Simulation summary

Task: estimate the DFT-r2SCAN result for Sn3Bi6SbAs2 in C2/m (remark: doubtful: the cell and its end members may not have kept one structure).
Answer: energy of mixing ΔE_mix (reference states: SnBi2Sb and SnBi2As, both in space group R-3m) 4.763 meV atom⁻¹